According to DFT (PBEsol), Cu₃In (space group Pmmn, No. 59) has a mean atomic volume of 13.6 Å3/atom.

At the r²SCAN+D4 level, Ag2InGaO4 (space group P-3m1) shows a calculated Eg (direct) of 1.734 eV.